DFT results

Crystal, Symmetry, Functional, Mass density [g/cc], Formation energy with respect to competing phases [meV atom⁻¹], Cohesive energy per atom [eV atom⁻¹]
NH4FeS2, "C2/c, monoclinic", r²SCAN, 2.17, -44, 3.55